With HSE06, we obtain for an Au substitutional on Al (AuAl) in corundum (Al2O3) (in its lowest form at each charge) (remark: the supercell may bias an open shell's anisotropy; not checked against measurements) a lowest principal elastic dipole moment at charge -1 and E_F = E_v (positive sign: defect expands the lattice) of 13.3 eV, a second-largest principal value of the elastic dipole tensor P_ij at q = -1 with the Fermi level at the valence band edge (positive sign for expansion) of 23.8 eV and a P_1 in the -1 charge state for E_F = E_v (elastic dipole principal values ordered P_1 ≥ P_2 ≥ P_3, positive for dilatation of the crystal) of 29.4 eV. With DD-r2SCAN, we obtain for an Ir substitutional on Hf (IrHf) in baddeleyite-type HfO2 (in its lowest form at each charge) (remark: the supercell may bias an open shell's anisotropy; not checked against measurements) a lowest principal value of the force dipole tensor at defect charge q = 0 (positive when it dilates the crystal) of -9.1 eV, a second-largest principal component of the elastic dipole tensor for charge state 0 (positive if the defect expands the lattice) of -1.0 eV and a largest principal value of the elastic dipole tensor in charge state 0 (positive for lattice expansion) of 1.7 eV. With DD-r2SCAN, we obtain for a C–Ti defect pair (CN–TiAl) in AlN (in its lowest form at each charge) (remark: not checked against measurements) a lowest principal value of the force dipole tensor at defect charge q = 0 (positive when it dilates the crystal) of 3.9 eV, a second-largest principal component of the elastic dipole tensor for charge state 0 (positive if the defect expands the lattice) of 10.6 eV and a largest principal value of the elastic dipole tensor in charge state 0 (positive for lattice expansion) of 10.6 eV. Calculations on a Ni substitutional on Si (NiSi) in beta-SiC (in its lowest form at each charge) with DD-r2SCAN (remark: not checked against measurements) yield a lowest principal elastic dipole moment at charge +1 and E_F = E_v (positive sign: defect expands the lattice) of -1.7 eV, a second-largest principal value of the elastic dipole tensor P_ij at q = +1 with the Fermi level at the valence band edge (positive sign for expansion) of -1.7 eV and a P_1 in the +1 charge state for E_F = E_v (elastic dipole principal values ordered P_1 ≥ P_2 ≥ P_3, positive for dilatation of the crystal) of 6.4 eV. With r2SCAN, we obtain for a Ti interstitial (Ti_i) in GaN (in its lowest form at each charge) (remark: not checked against measurements) a lowest principal elastic dipole moment at charge +3 and E_F = E_v (positive sign: defect expands the lattice) of 14.0 eV, a second-largest principal value of the elastic dipole tensor P_ij at q = +3 with the Fermi level at the valence band edge (positive sign for expansion) of 24.6 eV and a P_1 in the +3 charge state for E_F = E_v (elastic dipole principal values ordered P_1 ≥ P_2 ≥ P_3, positive for dilatation of the crystal) of 24.8 eV. Calculations on a Sb–F defect pair (Sb_Si–F_i) in Si (in its lowest form at each charge) with r2SCAN yield a lowest principal value of the force dipole tensor at defect charge q = 0 (positive when it dilates the crystal) of 11.5 eV, a second-largest principal component of the elastic dipole tensor for charge state 0 (positive if the defect expands the lattice) of 11.8 eV and a largest principal value of the elastic dipole tensor in charge state 0 (positive for lattice expansion) of 11.8 eV.